{"compound": "adsorbed HfCl4 on the clean (001) face of tetragonal W2N (isostructural with β-Mo2N)", "system": "not dissociated, surface concentration 0.68E14 cm-2", "method": "vdW-DF2", "remark": "the surface is metastable, as it has a lower form", "shortest bond from adsorbate Hf to surface W [angstrom]": 2.98}
{"compound": "Hf(OEt)4 adsorbed on bare W(110)", "system": "not dissociated, surface concentration 0.67E14 cm-2", "method": "vdW-DF2", "shortest bond from adsorbate Hf to surface W [angstrom]": 2.87}